DFT results

CaCO3 (P-1), (001) surface, 18.7 Å film by DFT (r2SCAN) → EA 1.02 eV
tetragonal H<sub>4</sub>IP (P4/nmm), two-dimensional (2D) nanosheet, 2-layer by rVV10 → EA 3.59 eV